Calculated properties

scandium trialuminide (Al₃Sc) (space group Pm3̄m, no. 221), phosphorus displaced off-center from the scandium lattice site
functional: LAK + defect scattering theory
remark: not checked against measurements
residual resistivity per atomic percent in the dilute limit: 16.0 μΩ cm per at.%

polar orthorhombic (space group No. 29) Hf₀.₅Zr₀.₅O₂ co-substituted with Gd (3.12% of cation sites) and Ga (3.12% of cation sites) plus compensating O-site vacancies (1.56% of O sites), zero stress, one Hf₁₅Zr₁₅GdGaO₆₃ special quasirandom structure (SQS)
functional: r²SCAN+rVV10
average Born effective charge of Gd: 4.04 e
average Born effective charge of Hf: 5.23 e
average Born effective charge of Zr: 5.29 e
average Born effective charge of Ga: 3.44 e
average Born effective charge of O: -2.62 e

2H-WS₂ (space group P63/mmc) doped with 2.3×10²¹ cm⁻³ chlorine occupying 6.25% of the sulfur sites, non-SOC calculation, bulk layered phase, ordered array of charge-neutral dopants, undoped lattice constants from r2SCAN+rVV10
functional: r²SCAN on r²SCAN+rVV10 geometries
remark: not checked against measurements
penetration of the Fermi level into the rigid conduction band of the undoped host filled with as many electrons: 0.272 eV
DOS at the Fermi level in the rigid-band approximation (undoped host, same electron density): 1.6e+22 per eV per cm³

atomic Cl adsorbed on Ge(100)-(2×1), with one Cl on each dimer atom, at an adsorbate coverage of 0.78 per square nanometre
functional: RPBE-D3//r²SCAN+rVV10
remark: not checked against measurements; a self-trapped state could be lower; the gap nearly closes, so it's sensitive to the cell and method; a bond of the surface opens
binding energy to the surface (negative if bound): -1.54 eV
E_ads (vs. ½ Cl₂): -0.25 eV

gas-phase dissociative electron attachment e⁻ + Zr(NEt2)2 → Zr(NEt2) + NEt2⁻
functional: r²SCAN-D4//ωB97X-D3(BJ)
remark: not checked against measurements; a ground state's spin is unsure
0 K thermochemical threshold energy: 3.24 eV

bare ruthenium(0001), tetrakis(ethylmethylamido)hafnium adsorbed on a full inhibitor layer of trimethoxy(propyl)silane (bound by Si(nPr)(OMe)3 → SiC6H15O3* + ½ H2; 1.9 per nm²), in-plane cell area 1.57 nm²
functional: transition-state theory on rev-vdW-DF2//r²SCAN+rVV10
remark: not checked against measurements; with estimated vibrations
log10 of the rate constant for non-dissociative desorption in s⁻¹ at 150 °C: 12.8

gas-phase dissociative electron attachment e⁻ + Ta(OEt)5 → Ta(OEt)4⁻ + OEt
functional: B2GP-PLYP-D3(BJ)//ωB97X-D3(BJ)
remark: not checked against measurements; a structure keeps a stray imaginary mode
0 K thermochemical threshold energy: 3.92 eV

gaseous InCl3(thf), thf: tetrahydrofuran
functional: PBE0-D3(BJ)
magnitude of the dipole moment: 6.34 D
energy of the highest occupied molecular orbital: -8.69 eV
theoretical HOMO-LUMO energy gap: 6.98 eV
zero-point vibrational energy (ZPVE): 321.5 kJ/mol
standard molar entropy S°_m(298 K): 481 J/(mol K)
strongest infrared absorption peak, harmonic wavenumber: 893 cm-1

3C-carborundum (space group F4̄3m, no. 216), arsenic at the silicon position (As_Si), q = +1
functional: DFT-PBEsol
isotropic on-site force constant of As: 27.3 eV/Å²

zinc- and hafnium-codoped wurtzite AlN, with 16.7% and 16.7% of cation sites occupied, respectively, (0001)-oriented film at -1% biaxial strain, single Al₃₂Zn₈Hf₈N₄₈ special quasirandom structure
functional: r²SCAN+rVV10
remark: this method missed its lab check
electromechanical coupling coefficient k_t²: 9.7 %

the gas-phase dissociative electron attachment e⁻ + In(acac) → In + acac⁻, acac: acetylacetonato
functional: PBE0-D3(BJ)//ωB97X-D3(BJ)
remark: not checked against measurements
0 K thermochemical threshold energy: 1.10 eV

V_O with 2 added H near the a-Al₂O₃/a-InGaZn₄O₇ interface, a-Al₂O₃ side of interface 1, d = 0.2 Å
functional: DFT-r2SCAN
remark: one site in one model; a nearby site is lower; a lower state of another sort isn't counted; a lower structure may be missing; its depth differs with its charge; not checked against measurements
energy released on binding 2 free H atoms at constant charge +2: 5.61 eV
total binding energy with respect to 2 isolated H atoms (positive = stable), Fermi level at the middle of the a-InGaZn₄O₇ band gap: 5.61 eV
total energy gain from adding 2 free H atoms, with the Fermi level at the bottom of the conduction band of amorphous InGaZn₄O₇: 5.61 eV